| formula | space group | system | method | remark | result |
|---|---|---|---|---|---|
| orthorhombic ruthenium dinitride (RuN2) | No. 58 | +4.5% [001] uniaxial strain, lateral dimensions fixed | DFT (r2SCAN) | - | mean distance to the nearest neighbour 1.574 Å; shortest distance from N to its first shell of neighbours 1.327 Å; longest distance from N to its first shell of neighbours 1.327 Å |
| triclinic NbMoW10 | No. 2 | - | TM | - | density of states within about 0.4 eV of the Fermi level 0.434 states/eV per atom |
| ZrAu5P | P4/mmm | - | hybrid DFT (HSE06) | - | density of states within about 0.2 eV of the Fermi level 0.446 states/eV per atom |
| monoclinic Y4Te3SeS3 | No. 5 | - | hybrid DFT (HSE06) | doubtful: it includes the strain energy of another functional's geometry | energy of formation -1.9 eV per atom |
| tetragonal LaCoAl5 | No. 123 | at a pressure of 3 GPa | MACE-MPA-0 (machine-learned potential) | without LO-TO splitting | top optical phonon 381 cm⁻¹ |
| orthorhombic Ca2MgPd2 | No. 71 | under biaxial strain of +0.8% in the (001) plane | DFT-PBEsol | - | volume 22 Å³ per atom |
| orthorhombic CaAg4P2 | No. 65 | - | DFT (r2SCAN) | without LO-TO splitting | top optical phonon 395 cm⁻¹ |
| trigonal InGa5PSb5 | No. 156 | - | DFT (r2SCAN) | without LO-TO splitting | top optical phonon 338 cm⁻¹ |
| orthorhombic Sr2CdSb2 | No. 36 | +0.5% uniaxial strain parallel to [001] | DFT (r2SCAN) | - | energy relative to the unstrained cell 0.070 meV/atom; uniaxial stress, positive in tension 0.131 GPa |
| tetragonal NaRbSe | No. 129 | - | rMS-RPBEl | - | mean electron mass 0.31 electron masses |
| monoclinic K4Pt2S2TeSe | No. 8 | - | DFT-PBEsol | doubtful | mean electron mass 0.52 electron masses |
| monoclinic Mg8SeSTe6 | No. 6 | -2% uniaxial strain parallel to [010] | r2SCAN+D3(BJ) | - | energy relative to the unstrained cell 1.595 meV/atom; uniaxial stress, positive in tension -0.842 GPa |